According to DFT-r2SCAN, Zn2SnO4 (P4122) with Ti at 1.5×10²¹ cm⁻³ on 6.25% of Zn sites (periodically repeated neutral dopants, site with 6 O neighbors and point symmetry 2, r2SCAN lattice constants of the pristine host, no SOC) (remark: not checked against measurements) has a band centre of the minority-spin Ti d states in the conduction band above the VBM of 5.13 eV, a lowest energy of the minority-spin Ti d-like level lying in the conduction band, measured from the valence-band maximum of 4.23 eV, an E_top of the minority-spin Ti d conduction-band level − E_VBM of 7.51 eV, a filling fraction of the minority-spin Ti d level resonant with the conduction band of 0.0 % and a fraction of the minority-spin Ti d conduction-band state localized on Ti of 57 %.